First-principles data

amorphous InGaZnO4, O atom (of a hydroxyl; neighbours Ga at 1.92 Å (which has 4 O), Zn at 2.16 Å (5 O); H at 0.975 Å; 0.97 Å from the defect) at interstitial H (charge +1; as a hydroxyl; nearest metals Ga at 2.3 Å, Zn at 2.4 Å, Zn at 2.6 Å, In at 2.8 Å and In at 2.8 Å) by LAK on r2SCAN geometries (remark: such values missed their lab check; a learned potential made the glass; includes a lasting rearrangement of the glass) → ¹⁷O quadrupolar coupling constant C_Q -5.66 MHz, quadrupolar asymmetry parameter η$_Q$ 0.57